Computed values

Within r2SCAN+rVV10, monoclinic SnMg2CaCl8 (P2/m) is found to have an electric field gradient Vzz at Ca of -1.15 ×10²¹ V/m², an EFG asymmetry parameter η at the Ca site of 0.40, a Ca quadrupolar coupling constant CQ (absolute value) of 1.14 MHz, a maximum calcium nuclear quadrupole resonance (NQR) frequency of 0.240 MHz, an electric field gradient Vzz at Mg of 0.48 ×10²¹ V/m² and an EFG asymmetry parameter η at the Mg site of 0.09. Within DFT-r2SCAN, trigonal CuAcAsH (P3m1) is found to have an electric field gradient Vzz at As of -7.15 ×10²¹ V/m², an EFG asymmetry parameter η at the As site of 0.00, an As quadrupolar coupling constant CQ (absolute value) of 53.8 MHz, a maximum arsenic nuclear quadrupole resonance (NQR) frequency of 26.9 MHz, an electric field gradient Vzz at H of 0.075 ×10²¹ V/m² and an EFG asymmetry parameter η at the H site of 0.00. TlPd(SO4)2 (P-1) was studied in DFT-r2SCAN, where its electric field gradient Vzz at Tl equals 6.66 ×10²¹ V/m², its EFG asymmetry parameter η at the Tl site equals 0.18, its electric field gradient Vzz at S equals -2.61 ×10²¹ V/m², its EFG asymmetry parameter η at the S site equals 0.82, its S quadrupolar coupling constant CQ (absolute value) equals 4.38 MHz and its maximum sulfur nuclear quadrupole resonance (NQR) frequency equals 2.42 MHz. orthorhombic MnCaOSe (Pnma) was studied in DFT-r2SCAN, where its electric field gradient Vzz at Ca equals -3.49 ×10²¹ V/m², its EFG asymmetry parameter η at the Ca site equals 0.45, its Ca quadrupolar coupling constant CQ (absolute value) equals 3.45 MHz, its maximum calcium nuclear quadrupole resonance (NQR) frequency equals 0.723 MHz, its electric field gradient Vzz at Mn equals -8.99 ×10²¹ V/m² and its EFG asymmetry parameter η at the Mn site equals 0.40. Within DFT-r2SCAN, tetragonal Ga4Pt3PdLa2 (P-4m2) is found to have an electric field gradient Vzz at La of 4.67 ×10²¹ V/m², an EFG asymmetry parameter η at the La site of 0.60, a La quadrupolar coupling constant CQ (absolute value) of 23.3 MHz, a maximum lanthanum nuclear quadrupole resonance (NQR) frequency of 4.80 MHz, an electric field gradient Vzz at Pd of 9.39 ×10²¹ V/m² and an EFG asymmetry parameter η at the Pd site of 0.00. Within r2SCAN+U, monoclinic MnCoLaSrO6 (Cm) is found to have an electric field gradient Vzz at Sr of -1.95 ×10²¹ V/m², an EFG asymmetry parameter η at the Sr site of 0.17, a Sr quadrupolar coupling constant CQ (absolute value) of 14.4 MHz, a maximum strontium nuclear quadrupole resonance (NQR) frequency of 2.39 MHz, an electric field gradient Vzz at La of -3.90 ×10²¹ V/m² and an EFG asymmetry parameter η at the La site of 0.02. LiNiPdF6 (P42nm) was studied in r2SCAN+U, where its electric field gradient Vzz at Li equals 0.082 ×10²¹ V/m², its EFG asymmetry parameter η at the Li site equals 0.72, its Li quadrupolar coupling constant CQ (absolute value) equals 0.079 MHz, its maximum lithium nuclear quadrupole resonance (NQR) frequency equals 0.043 MHz, its electric field gradient Vzz at Ni equals 3.30 ×10²¹ V/m² and its EFG asymmetry parameter η at the Ni site equals 0.77. monoclinic AgC2O2 (P21/c) was studied in r2SCAN+rVV10, where its electric field gradient Vzz at Ag equals 7.44 ×10²¹ V/m² and its EFG asymmetry parameter η at the Ag site equals 1. monoclinic MnVO4·H2O (C2/c) was studied in r2SCAN+U, where its electric field gradient Vzz at Mn equals 1.15 ×10²¹ V/m², its EFG asymmetry parameter η at the Mn site equals 0.79, its Mn quadrupolar coupling constant CQ (absolute value) equals 9.14 MHz, its maximum manganese nuclear quadrupole resonance (NQR) frequency equals 2.50 MHz, its electric field gradient Vzz at V equals -1.64 ×10²¹ V/m² and its EFG asymmetry parameter η at the V site equals 0.74. HoAgSe2 (P212121) was studied in DFT-r2SCAN, where its electric field gradient Vzz at Ag equals 6.52 ×10²¹ V/m² and its EFG asymmetry parameter η at the Ag site equals 0.18. K2UWO6 (I4/mmm) was studied in r2SCAN+U, where its electric field gradient Vzz at K equals -0.49 ×10²¹ V/m², its EFG asymmetry parameter η at the K site equals 0.03, its K quadrupolar coupling constant CQ (absolute value) equals 0.713 MHz, its maximum potassium nuclear quadrupole resonance (NQR) frequency equals 0.356 MHz, its electric field gradient Vzz at W equals -6.51 ×10²¹ V/m² and its EFG asymmetry parameter η at the W site equals 0.03. monoclinic Al2La2Ge2C (C2/m) was studied in DFT-r2SCAN, where its electric field gradient Vzz at La equals 9.27 ×10²¹ V/m², its EFG asymmetry parameter η at the La site equals 0.87, its La quadrupolar coupling constant CQ (absolute value) equals 46.2 MHz, its maximum lanthanum nuclear quadrupole resonance (NQR) frequency equals 9.10 MHz, its electric field gradient Vzz at Al equals -2.53 ×10²¹ V/m² and its EFG asymmetry parameter η at the Al site equals 0.62. tetragonal AlPt2ScCa (I-4m2) was studied in DFT-r2SCAN, where its electric field gradient Vzz at Ca equals 2.87 ×10²¹ V/m², its EFG asymmetry parameter η at the Ca site equals 0.00, its Ca quadrupolar coupling constant CQ (absolute value) equals 2.83 MHz, its maximum calcium nuclear quadrupole resonance (NQR) frequency equals 0.606 MHz, its electric field gradient Vzz at Sc equals 2.63 ×10²¹ V/m² and its EFG asymmetry parameter η at the Sc site equals 0.00. monoclinic NpTl5O6 (C2/m) was studied in DFT-r2SCAN, where its electric field gradient Vzz at Np equals -25.8 ×10²¹ V/m² and its EFG asymmetry parameter η at the Np site equals 0.13. Within r2SCAN+U+rVV10, orthorhombic MnTl2Br3F (Immm) is found to have an electric field gradient Vzz at F of 9.03 ×10²¹ V/m² and an EFG asymmetry parameter η at the F site of 0.04. Within DFT-r2SCAN, SrIr3Si7 (R-3c) is found to have an electric field gradient Vzz at Sr of 5.29 ×10²¹ V/m², an EFG asymmetry parameter η at the Sr site of 0.00, a Sr quadrupolar coupling constant CQ (absolute value) of 39.0 MHz and a maximum strontium nuclear quadrupole resonance (NQR) frequency of 6.50 MHz. Within r2SCAN+rVV10, rhombohedral CuAg3S2 (R-3m) is found to have an electric field gradient Vzz at S of -3.40 ×10²¹ V/m², an EFG asymmetry parameter η at the S site of 0.00, a S quadrupolar coupling constant CQ (absolute value) of 5.71 MHz and a maximum sulfur nuclear quadrupole resonance (NQR) frequency of 2.86 MHz. Within r2SCAN+rVV10, monoclinic CdSr2O2I2 (P21/c) is found to have an electric field gradient Vzz at O of 7.69 ×10²¹ V/m², an EFG asymmetry parameter η at the O site of 0.07, an O quadrupolar coupling constant CQ (absolute value) of 4.76 MHz, a maximum oxygen nuclear quadrupole resonance (NQR) frequency of 1.43 MHz, an electric field gradient Vzz at I of -9.40 ×10²¹ V/m² and an EFG asymmetry parameter η at the I site of 0.80. tetragonal Fe2Ba3O7 (I4/mmm) was studied in r2SCAN+U, where its electric field gradient Vzz at Fe equals -3.32 ×10²¹ V/m² and its EFG asymmetry parameter η at the Fe site equals 0.00. Within DFT-r2SCAN, triclinic In2ScF6 (P-1) is found to have an electric field gradient Vzz at Sc of 2.56 ×10²¹ V/m², an EFG asymmetry parameter η at the Sc site of 0.64, a Sc quadrupolar coupling constant CQ (absolute value) of 13.6 MHz, a maximum scandium nuclear quadrupole resonance (NQR) frequency of 2.79 MHz, an electric field gradient Vzz at In of -13.9 ×10²¹ V/m² and an EFG asymmetry parameter η at the In site of 0.53. monoclinic Pb2BaGeCl8 (P2/m) was studied in r2SCAN+rVV10, where its electric field gradient Vzz at Ba equals 2.19 ×10²¹ V/m², its EFG asymmetry parameter η at the Ba site equals 0.86, its Ba quadrupolar coupling constant CQ (absolute value) equals 12.5 MHz, its maximum barium nuclear quadrupole resonance (NQR) frequency equals 6.99 MHz, its electric field gradient Vzz at Pb equals 7.35 ×10²¹ V/m² and its EFG asymmetry parameter η at the Pb site equals 0.76. monoclinic CH3NH3AsO2·H2O (P21) was studied in r2SCAN+rVV10, where its electric field gradient Vzz at C equals 3.77 ×10²¹ V/m², its EFG asymmetry parameter η at the C site equals 0.03, its electric field gradient Vzz at As equals -31.1 ×10²¹ V/m², its EFG asymmetry parameter η at the As site equals 0.42, its As quadrupolar coupling constant CQ (absolute value) equals 234 MHz and its maximum arsenic nuclear quadrupole resonance (NQR) frequency equals 120 MHz. Within DFT-r2SCAN, Y2O2Se (P63/mmc) is found to have an electric field gradient Vzz at Y of -0.25 ×10²¹ V/m², an EFG asymmetry parameter η at the Y site of 0.00, an electric field gradient Vzz at O of -1.78 ×10²¹ V/m², an EFG asymmetry parameter η at the O site of 0.00, an O quadrupolar coupling constant CQ (absolute value) of 1.10 MHz and a maximum oxygen nuclear quadrupole resonance (NQR) frequency of 0.330 MHz. tetragonal Tc2Zr3Mg (P4/mmm) was studied in DFT-r2SCAN, where its electric field gradient Vzz at Mg equals 0.08 ×10²¹ V/m², its EFG asymmetry parameter η at the Mg site equals 0.00, its Mg quadrupolar coupling constant CQ (absolute value) equals 0.386 MHz, its maximum magnesium nuclear quadrupole resonance (NQR) frequency equals 0.116 MHz, its electric field gradient Vzz at Tc equals 2.49 ×10²¹ V/m² and its EFG asymmetry parameter η at the Tc site equals 0.00. trigonal ZnCu6Y2 (P-3m1) was studied in DFT-r2SCAN, where its electric field gradient Vzz at Zn equals 0.52 ×10²¹ V/m², its EFG asymmetry parameter η at the Zn site equals 0.00, its Zn quadrupolar coupling constant CQ (absolute value) equals 1.52 MHz and its maximum zinc nuclear quadrupole resonance (NQR) frequency equals 0.456 MHz. orthorhombic ZnYRbSe3 (Cmcm) was studied in r2SCAN+rVV10, where its electric field gradient Vzz at Rb equals 1.32 ×10²¹ V/m², its EFG asymmetry parameter η at the Rb site equals 0.48, its Rb quadrupolar coupling constant CQ (absolute value) equals 4.25 MHz, its maximum rubidium nuclear quadrupole resonance (NQR) frequency equals 2.20 MHz, its electric field gradient Vzz at Y equals 3.47 ×10²¹ V/m² and its EFG asymmetry parameter η at the Y site equals 0.17. Within DFT-r2SCAN, tetragonal LaBa3O4 (I4/mmm) is found to have an electric field gradient Vzz at La of -20.3 ×10²¹ V/m², an EFG asymmetry parameter η at the La site of 0.00, a La quadrupolar coupling constant CQ (absolute value) of 101 MHz and a maximum lanthanum nuclear quadrupole resonance (NQR) frequency of 21.7 MHz. cubic AlV6As (Pm-3) was studied in DFT-r2SCAN, where its electric field gradient Vzz at V equals -3.06 ×10²¹ V/m², its EFG asymmetry parameter η at the V site equals 0.03, its V quadrupolar coupling constant CQ (absolute value) equals 3.84 MHz, its maximum vanadium nuclear quadrupole resonance (NQR) frequency equals 0.824 MHz, its electric field gradient Vzz at Al equals 0.00 ×10²¹ V/m² and its electric field gradient Vzz at As equals 0.00 ×10²¹ V/m². Within DFT-r2SCAN, rhombohedral CsTeF6 (R-3m) is found to have an electric field gradient Vzz at Cs of 4.46 ×10²¹ V/m², an EFG asymmetry parameter η at the Cs site of 0.00, a Cs quadrupolar coupling constant CQ (absolute value) of 0.370 MHz, a maximum cesium nuclear quadrupole resonance (NQR) frequency of 0.079 MHz, an electric field gradient Vzz at Te of -1.29 ×10²¹ V/m² and an EFG asymmetry parameter η at the Te site of 0.00. Mg2PdZn2 (C2/c) was studied in DFT-r2SCAN, where its electric field gradient Vzz at Mg equals 0.72 ×10²¹ V/m², its EFG asymmetry parameter η at the Mg site equals 0.61, its Mg quadrupolar coupling constant CQ (absolute value) equals 3.48 MHz, its maximum magnesium nuclear quadrupole resonance (NQR) frequency equals 0.981 MHz, its electric field gradient Vzz at Pd equals -3.28 ×10²¹ V/m² and its EFG asymmetry parameter η at the Pd site equals 0.79. monoclinic VCoCa2O6 (P21/m) was studied in r2SCAN+U, where its electric field gradient Vzz at Co equals 12.3 ×10²¹ V/m², its EFG asymmetry parameter η at the Co site equals 0.02, its Co quadrupolar coupling constant CQ (absolute value) equals 125 MHz, its maximum cobalt nuclear quadrupole resonance (NQR) frequency equals 26.8 MHz, its electric field gradient Vzz at V equals 3.96 ×10²¹ V/m² and its EFG asymmetry parameter η at the V site equals 0.10. Within DFT-r2SCAN, Y3Ru2Rh (P4/mmm) is found to have an electric field gradient Vzz at Ru of 1.07 ×10²¹ V/m², an EFG asymmetry parameter η at the Ru site of 0.00, a Ru quadrupolar coupling constant CQ (absolute value) of 11.9 MHz, a maximum ruthenium nuclear quadrupole resonance (NQR) frequency of 3.56 MHz, an electric field gradient Vzz at Rh of -1.65 ×10²¹ V/m² and an EFG asymmetry parameter η at the Rh site of 0.00.